DFT results

Compound  Space group  System  Theory  Electronic density of states near the Fermi level (within about 0.4 eV) [states/eV per atom]
ordered Zr0.25Ti0.75N  Pmmm  -  r2SCAN meta-GGA  0.403
Mg7Al  I4/mmm  neutral Mg interstitial, 40-atom cell  DFT (PBEsol)  0.419
Pd4CuSn  C2/m  V(Pd)^0 (next to 2 Cu, 7 Pd and 3 Sn), cell size N_atoms = 36  SOGGA  0.492
Ba2IrGaN  P4/mmm  Cs(Ba), on 1 of 12 sublattice sites  rMS-RPBEl  0.590